Simulation summary

r2SCAN predicts that the Si–W complex (Si_Hf–W_Hf) in hafnium zirconium oxide (HfZrO4) in Pc, no. 7 (defect with net charge +2 in the polar orthorhombic polymorph, (001) planes occupied alternately by hafnium and zirconium) (remark: such values missed their lab check, which had only other elements) has a Zr 3d initial-state CLS (binding-energy scale, perfect-crystal reference) of one atom at a distance of 4.4 Å from the defect centre of 0.22 eV.